DFT results

Calculations on CaHf(BO3)2 in R-3 with r2SCAN+rVV10 yield a density of 5.02 g/cm³, an energy above competing phases of 4 meV/atom and a cohesive energy of 7.10 eV/atom.
With r2SCAN+rVV10, we obtain for an α-PbO2-type zinc(II) fluoride(111) slab a surface energy of 0.78 J/m2.
Calculations on In5Co2Ti2Zr2 in P2/m with DFT (r2SCAN) yield a net magnetic moment of 0.00 μB/atom.
With the study of a defect (r2SCAN+rVV10, against HSE06's band edges), we obtain for a V_Cd center in CdBa2Se3 in Pnma a defect's formation energy in mid-gap, under the growth that favours it of 0.60 eV.